cubic K2TeBr6 / r2SCAN+rVV10 / energy separation between the two highest valence bands 0.47 eV
In2ZrF6 (space group P-3m1) / r2SCAN+rVV10 / volume 20.2 Å³ per atom